Simulation summary

Within LAK on r2SCAN geometries, an O atom (bonded to 2 In and 1 Ga; 2.77 Å from the defect) at an O vacancy (charge 0; the missing O was bonded to 2 In and 1 Ga; nearest metals Ga at 1.6 Å, In at 1.7 Å, In at 2.7 Å, In at 2.9 Å and Ga at 3.4 Å) in amorphous In-Ga oxide (In:Ga = 1:2) (remark: such values missed their lab check; a learned potential made the glass; the sign means little, as η is near 1) is found to have a ¹⁷O NMR quadrupolar coupling parameter C_Q of 5.14 MHz.